Computed values

- La₂RhIrGa [P4/nmm, #129]: r²SCAN bulk modulus K 79 GPa
- CaRh₂B₂N [I4/mmm, #139]: r²SCAN elastic constant C11 252 GPa, elastic constant C12 180 GPa, elastic constant C13 146 GPa, elastic constant C33 327 GPa, elastic constant C44 67.9 GPa, elastic constant C66 138 GPa
- Cs₂NaAmBr₆ [Fm3̄m, #225]: r2SCAN+rVV10 magnetic moment per atom 0.6 Bohr magnetons per atom
- MgSc₂F₈ [C2/m, #12]: r²SCAN bulk modulus K 85 GPa
- MnFe3(PO4)4 [Pc]: HSE06 calculated band gap 3.4 eV
- Cs2Au2TiTe4 [C222]: r2SCAN+rVV10 principal component of the electric field gradient at the cesium site -4.60 ×10²¹ V/m², (Vxx − Vyy)/Vzz at the Cs site 0.20, Cs quadrupolar coupling constant CQ (absolute value) 0.381 MHz, highest nuclear quadrupole resonance frequency of cesium 0.081 MHz, principal component of the electric field gradient at the titanium site -0.95 ×10²¹ V/m², (Vxx − Vyy)/Vzz at the Ti site 0.04
- YSBr [Pmmn, #59]: r2SCAN+rVV10 electron occupation of the 4d subshell per yttrium atom 1.7, electron occupation of the 3p subshell per sulfur atom 4.8, S 3p-band center vs. VBM (occupied states) -1.46 eV, electron occupation of the 4p subshell per bromine atom 5.4, Br 4p-band center vs. VBM (occupied states) -1.70 eV
- V₂WMn₃ [P4/mmm, #123]: r²SCAN N(EF) with SOC 0.64 per eV per atom, cohesive energy including spin-orbit coupling 4.48 eV per atom